Compound  Case  Theory  Remark  Thermochemical reaction threshold ΔE(0 K) [eV]
electron-induced ion-pair dissociation of gaseous N₂H₄ into NH₂⁺ and NH₂⁻  parent molecule: hydrazine  PBE0-D3(BJ)//ωB97X-D3(BJ)  not checked against measurements  13.26
gas-phase dissociative electron attachment e⁻ + MoMeF5 → MoMeF4 + F⁻  -  CCSD(T)//ωB97X-D3(BJ)  not checked against measurements; some of this molecule's thresholds have a large triples correction  -0.14
gas-phase dissociative ionization e⁻ + Si(NMe2)2(OEt) → Si(NMe2)2⁺ + OEt + 2 e⁻  -  B2GP-PLYP-D3(BJ)//ωB97X-D3(BJ)  not checked against measurements; a structure keeps a stray imaginary mode  10.31
gas-phase ion-pair formation e⁻ + VO(OMe)2 → VO(OMe)⁻ + OCH3⁺ (rearranged) + e⁻  -  r²SCAN-D4//ωB97X-D3(BJ)  not checked against measurements  10.55
gas-phase dissociative ionization e⁻ + As(OEt)2 → As(OEt) + OEt⁺ (rearranged) + 2 e⁻  -  ωB97M-V//ωB97X-D3(BJ)  not checked against measurements  9.26
gas-phase reaction e + SiOBr → SiO + Br⁺ + 2e  -  PBE0-D3(BJ)//ωB97X-D3(BJ)  not checked against measurements  13.21
the gas-phase dissociative ionization e⁻ + GeFI3 → GeFI2 + I⁺ + 2 e⁻  -  B2GP-PLYP-D3(BJ)//ωB97X-D3(BJ)  not checked against measurements  12.71
gas-phase dissociative ionization e⁻ + C3H8 → nPr⁺ (rearranged) + H + 2 e⁻  parent molecule: propane  CCSD(T)//ωB97X-D3(BJ)  -  11.57